First-principles data

## one O2 molecule on free-standing graphene with a divacancy, in its physisorption well
r2SCAN+rVV10 results
remark: the molecule can also react with the sheet
displacement of the most displaced sheet atom: 0.01 angstrom
M_tot (spin): 2 μ_B